First-principles data

With PBEsol ΔSCF on r2SCAN+rVV10 geometries, we obtain for a surface O atom (bonded to 2 Hf, and to Al of the adsorbate; 0.4 Å below the adsorbate-free surface's top heavy atom) beside reacted AlCl3 (split into AlCl2 (on Hf and O) and Cl (on Hf)) on hydroxylated monoclinic HfO2(001), with 7.6 bridging OH per nm² (coverage 0.95 per nm²) (remark: its lab check passed, but had no case like this; other products may be lower) an O 1s BE (vs. E_vac of the adsorbate-free surface, one-point calibration to experiment) of 535.53 eV and an O 1s relative binding energy (substrate line set to zero) of 0.12 eV.
With PBEsol ΔSCF on r2SCAN+rVV10 geometries, we obtain for a surface O atom (bonded to Si, and to Ru of the adsorbate; 0.5 Å below the adsorbate-free surface's top heavy atom; one of 2 alike) beside the adsorbed product of the step O-H* + O-Ru(C5H5)* → (O)2Ru* + CpH (earlier: RuCp2 binds at O-H and loses Cp as CpH) on amorphous SiO2 bearing 4.1 OH groups per square nanometer (coverage 0.69 per nm²) (remark: its lab check passed, but had no case like this; one small patch, and a learned potential made the glass; the surface is metastable, as it has a lower form; the product may have lower forms) an O 1s BE (vs. E_vac of the adsorbate-free surface, one-point calibration to experiment) of 537.14 eV and an O 1s relative binding energy (substrate line set to zero) of -1.02 eV.
Calculations on an O atom (bonded to C, and to Zr of the surface) of intact adsorbed benzaldehyde on OH-terminated m-ZrO2(-111) (4.5 bridging OH nm⁻²) (coverage 0.75 per nm²) with PBEsol ΔSCF on r2SCAN+rVV10 geometries (remark: its lab check passed, but had no case like this; a bond of the surface opens) yield an O 1s BE (vs. E_vac of the adsorbate-free surface, one-point calibration to experiment) of 535.55 eV and an O 1s relative binding energy (substrate line set to zero) of 0.72 eV.
With PBEsol ΔSCF on r2SCAN+rVV10 geometries, we obtain for a surface O atom (bonded to 2 H and Al; donating an H bond to O; 0.3 Å below the adsorbate-free surface's top heavy atom) beside intact adsorbed pyridine on hydroxylated α-Al2O3(0001), with 5.1 terminal OH and 5.1 bridging OH per nm² (coverage 0.73 per nm²) (remark: a bond of the surface opens) an O 1s BE (vs. E_vac of the adsorbate-free surface, one-point calibration to experiment) of 539.17 eV and an O 1s relative binding energy (substrate line set to zero) of 2.66 eV.
With HSE06 ΔSCF on r2SCAN+rVV10 geometries, we obtain for an O atom (in C5H7O2; bonded to C, and to Zn of the surface; one of 2 alike) of reacted acetylacetone (enol) (split into C5H7O2 (on Zn) and H (on O)) on bare wurtzite ZnO(10-10) (coverage 0.75 per nm²) (remark: other products may be lower) an O 1s BE (vs. E_vac of the adsorbate-free surface, one-point calibration to experiment) of 536.84 eV and an O 1s relative binding energy (substrate line set to zero) of 1.47 eV.
Calculations on a surface O atom (bonded to H and 2 Ga; 0.1 Å below the adsorbate-free surface's top heavy atom) beside reacted H2S (split into SH (on Ga) and H (on O)) on bare β-Ga2O3(010) (coverage 0.73 per nm²) with HSE06 ΔSCF on r2SCAN+rVV10 geometries (remark: its lab check passed, but had no case like this; the surface is metastable, as it has a lower form; other products may be lower) yield an O 1s BE (vs. E_vac of the adsorbate-free surface, one-point calibration to experiment) of 538.50 eV and an O 1s relative binding energy (substrate line set to zero) of 2.21 eV.
With r2SCAN ΔSCF on r2SCAN+rVV10 geometries, we obtain for an O atom (bonded to C, and to Ge of the surface) of intact adsorbed EtCOOH on bare Ge(100), with buckled dimers (p(2×2)) (coverage 0.78 per nm²) (remark: less sure, as electrons probably drifted into a level that the hole pulls down) an O 1s BE (vs. E_vac of the adsorbate-free surface, one-point calibration to experiment) of 537.86 eV.
With HSE06 ΔSCF on r2SCAN+rVV10 geometries, we obtain for a surface O atom (bonded to 4 La; 0.8 Å below the adsorbate-free surface's top heavy atom) beside intact adsorbed HfCl4 on hexagonal La2O3 with a bare (0001) surface (coverage 0.83 per nm²) (remark: its lab check passed, but had no case like this; a little less sure, as it converged slowly) an O 1s BE (vs. E_vac of the adsorbate-free surface, one-point calibration to experiment) of 533.04 eV.
With r2SCAN ΔSCF on r2SCAN+rVV10 geometries, we obtain for an O atom (bonded to H and C, and to Ti of the surface; donating an H bond to F) of intact adsorbed MeOH on fluorinated anatase TiO2(101), with 5.2 terminal F and 5.2 bridging F per nm² (coverage 0.86 per nm²) (remark: its lab check passed, but had no case like this) an O 1s BE (vs. E_vac of the adsorbate-free surface, one-point calibration to experiment) of 539.89 eV, an O 1s relative binding energy (substrate line set to zero) of 2.55 eV, an initial-state component of the O 1s binding energy shift with respect to the substrate line of 0.56 eV and a screening component of the substrate-referenced oxygen 1s binding-energy shift of 1.99 eV.